compound  theory  result
Mo5Si3(101) (I4/mcm)/Nb3B2(100) (P4/mbm) interface  r2SCAN+rVV10  work of separation 5.06 J/m²; shortest distance across 2.02 Å; contact potential 0.72 eV
ZrTe2(0001) (P-3m1)/RbTmO2(0001) (R-3m) interface  r2SCAN+rVV10  shortest distance across 3.70 Å; interface dipole 3.49 eV